Computed values

| Compound | Space group | Case | Functional | Remark | Result |
|---|---|---|---|---|---|
| SnCrO4 | I-4m2 | - | DFT (r2SCAN) | - | density of states within about 0.4 eV of the Fermi level 0.193 states/eV per atom; spin polarisation near the Fermi level 100 %; largest spin moment on one atom 1.948 μB |
| VWS2Se2 | P3m1 | - | DFT (LDA) | - | density of states within about 0.4 eV of the Fermi level 0.348 states/eV per atom; spin polarisation near the Fermi level -12.08 %; largest spin moment on one atom 0.728 μB |
| MgLa2CBi | P4/mmm | In_Mg, 1 out of 6 | r2SCAN+SOC | - | density of states within about 0.4 eV of the Fermi level 0.415 states/eV per atom |
| HgGeSe | P3m1 | - | hybrid DFT (HSE06) | - | density of states within about 0.4 eV of the Fermi level 0.186 states/eV per atom |
| HfZrCGe | P-6m2 | neutral Zr-on-Hf antisite, 32-atom cell | r2SCAN+SOC | - | density of states within about 0.4 eV of the Fermi level 0.358 states/eV per atom |
| Ir27AuRh4 | Cmmm | - | TM | - | density of states within about 0.4 eV of the Fermi level 0.995 states/eV per atom |
| Al7Ag2CaSr2 | C2/m | Cd_Al (6-fold site), 1 out of 21 | hybrid DFT (HSE06) | - | density of states within about 0.4 eV of the Fermi level 0.348 states/eV per atom |
| LaRu2Ga2 | I4/mmm | Au substituting for Ru, 1 in 10 | HISS | - | density of states within about 0.4 eV of the Fermi level 0.291 states/eV per atom |
| Pt | Fm-3m | - | SCAN | - | density of states within about 0.4 eV of the Fermi level 1.475 states/eV per atom |
| Co3Cu | P-6m2 | - | DFT-PBEsol | - | density of states within about 0.4 eV of the Fermi level 0.971 states/eV per atom; spin polarisation near the Fermi level -51.00 %; largest spin moment on one atom 1.524 μB |
| Al8NbHf3 | Cm | Zn_Al (site 2 of 4), 1 out of 24 | r2SCAN+SOC | - | density of states within about 0.4 eV of the Fermi level 0.347 states/eV per atom |
| Sc2Au3In | P-3m1 | - | DFT-PBEsol | - | density of states within about 0.4 eV of the Fermi level 0.509 states/eV per atom |
| T′-La2CuO4 | I4/mmm | Ca substituting for Cu, 1 in 5 | vdW-DF3-opt1 | doubtful: a missing or small moment may come from starting with too little spin, or none | density of states within about 0.4 eV of the Fermi level 0.083 states/eV per atom |
| Mo3Hf | Immm | - | DFT-PBEsol | - | density of states within about 0.4 eV of the Fermi level 0.666 states/eV per atom; shear modulus (Hill average) 88.72 GPa; Young's modulus (Hill average) 234.9 GPa; Poisson's ratio (Hill average) 0.324; longitudinal speed of sound in a polycrystal 5.369 km/s; transverse speed of sound in a polycrystal 2.739 km/s |
| Sn3ZnRh4Sr2 | P-4m2 | Al_Sn (5-fold site), x_Al = 8.33% | DFT (r2SCAN) | - | density of states within about 0.4 eV of the Fermi level 0.439 states/eV per atom |
| TaHf2Se6 | - | V_Se⁰ in a sheet, 36-atom host supercell | DFT (r2SCAN) | doubtful: the average over energy may be far from the value at the Fermi level itself, and can even change the other way | density of states within about 0.4 eV of the Fermi level 0.435 states/eV per atom |